| Formula | Symmetry | Case | Theory | Remark | Calculated band gap [eV] |
|---|---|---|---|---|---|
| Na4ZnP2 (sodium zinc phosphide) | No. 166 | - | HSE | - | 1.6 |
| CuAg2N | C2/m | on the lattice of CuAg2O | r²SCAN | - | 0.0 |
| Zr-Hf-Co compound ZrHf4Co | No. 123 | - | HSE12 | - | 0.0 |
| Ti5TaSiC3 | P3m1 | - | r2SCAN+SOC | - | 0.0 |
| Cu2ZnGeS3Te | No. 1 | P1-ordered, unlike-pair fraction 42% | HSE | - | 0.9 |
| LiLa2O3H | Immm | +4.5% shear strain between [100] and [010] | r²SCAN | - | 2.4 |
| ScHfTaO6 (scandium hafnium tantalum oxide) | No. 163 | biaxially strained by -2.25% in the (0001) plane | ωB97X | - | 10.5 |
| titanium triselenide | No. 63 | - | HSE06+D3(BJ) | doubtful | 0.4 |